## Cl substituting for Al at the Σ3 (112)[1-10] symmetric tilt grain boundary in L12 Al3Sc, 0.61 solute atoms per nm²
RPBE results
remark: not checked against measurements
ΔE_seg, most stable site, referenced to the like site in bulk Al3Sc (negative for binding): -1.22 eV